Simulation summary

Within hybrid DFT (HSE06), a hafnium–oxygen divacancy (V_Hf–V_O) in monoclinic HfO2 (P21/c, monoclinic) (O site, CN = 3 (Hf), d_avg = 2.08 Å, M = 0 μB (q = -2), 1 μB (q = -3), metastable at q = -3) (remark: from an extrapolated curve; such values missed their lab check) is found to have a Franck–Condon relaxation energy in charge state -3 after a vertical transition from charge state -2 of 1.33 eV and a Huang–Rhys S of the final charge state -3 after a vertical transition at the geometry of charge state -2 of 44.